formula	symmetry	method	result
Br₆KRb₂Sb	P2₁/c	r²SCAN+rVV10	formation energy -1.48 eV/atom
Br₈Fe₂Ni	C2/m	HSE06	calculated minimum direct band gap 2.79 eV
Ge₂Hf₆Pd	P6̄2m	r²SCAN	imaginary part of the dielectric constant due to interband transitions at 3 eV 15; imaginary part of the dielectric constant due to interband transitions at 5 eV 9.4
C₁₆H₂₀N₄O₄	P1̄	r²SCAN+rVV10	bandgap pressure coefficient αP -98.0 meV/GPa; calculated hydrostatic deformation potential of the gap (dE_g/dlnV) 1.00 eV; calculated direct band gap deformation potential ∂Eg,dir/∂ln V 0.77 eV; modulus of hydrostatic compression 10.2 GPa